DFT results

SevenNet-l3i5 (machine-learned potential) run on orthorhombic Ca₅Ir₃S₄O₈ [Amm2] finished: ΔEf = -1.48 eV atom⁻¹
DFT (LDA) run on orthorhombic Ca₂NiCuSn₄ [Amm2] (remark: doubtful: it includes the strain energy of another functional's geometry) finished: ΔEf = -0.40 eV atom⁻¹
r2SCAN+rVV10 run on rhombohedral Cs₂SnHgBr₆ [R-3] (remark: doubtful: it includes the strain energy of another functional's geometry) finished: ΔEf = -1.46 eV atom⁻¹
DFT-r2SCAN run on V3AgS6 [R-3] finished: ΔEf = -0.89 eV atom⁻¹
DFT (LDA) run on monoclinic TaSeS [Cm] (remark: doubtful: it includes the strain energy of another functional's geometry) finished: ΔEf = -0.97 eV atom⁻¹
DFT-HSE06 run on hexagonal SrRh₂ [P6₃/mmc] (remark: doubtful: it includes the strain energy of another functional's geometry) finished: ΔEf = -0.28 eV atom⁻¹
DFT (LDA) run on cubic Mg₂NiCu [Fm-3m] finished: ΔEf = -0.08 eV atom⁻¹
DFT-PBEsol run on K4NiO4 [C2/m] finished: ΔEf = -1.15 eV atom⁻¹
DFT (LDA) run on HfTaS2Se2 [Cm], sheet, 1 layer (remark: doubtful: it includes the strain energy of another functional's geometry) finished: ΔEf = -1.17 eV atom⁻¹
DFT-PBEsol run on orthorhombic Ta₂Al₃ [Fdd2] finished: ΔEf = -0.20 eV atom⁻¹; vs experimental value: Ta2Al3 (phase not stated): formation enthalpy -94.6 kJ/mol (298 K, Knudsen effusion mass spectrometry)
PET-OMat-S (machine-learned potential) run on cubic Mn₄Rh₄Co₃IrSi₄ [P-43m] finished: ΔEf = -0.48 eV atom⁻¹
DFT-PBEsol run on Sc5Co2 [C2/c] finished: ΔEf = -0.25 eV atom⁻¹